Formula, Space group, Theory, Remark, Electron effective mass m* [m_e]
Sc7YN8, "P2/m, monoclinic", DFT-r2SCAN, doubtful: the gap is so narrow that the bands may be inverted, 0.22